Simulation summary

Ba2LiNaF6 (P2_1/c) by HSE06 → computed minimum direct band gap 9.04 eV
Au2YLaGe2 (P-6m2) by r2SCAN → V/N 22 Å3/atom
InAuPdGd (F-43m) by r2SCAN → ρ 11.65 g/cm^3, cohesive energy Ec 4.24 eV per atom, DOS at the Fermi level 0.52 per eV per atom
Mn3Y3LiGe2 (P-62m) by r2SCAN → max. atomic moment 4.12 μB, μ0M 0.00 T, magnitude of the spin polarisation P at the Fermi energy 0.0 %, energy change from FM to the most stable non-FM ordering -145.7 meV per magnetic atom
CrBa2O4 (Cmce) by r2SCAN+U → maximum altermagnetic spin splitting 0.15 eV, average AM spin splitting 0.031 eV, E(lowest non-altermagnetic order) − E(lowest altermagnetic order) -0.2 meV per magnetic atom
Bi2YO4Br (P4/mmm) by r2SCAN+rVV10 → net magnetic moment μ 0.0 μB/atom
YLi2Si2 (I4/mmm) by PBE → net magnetic moment μ 0.0 μB/atom
VAgRb2Se4 (Fddd) by r2SCAN → E_f -1.0 eV per atom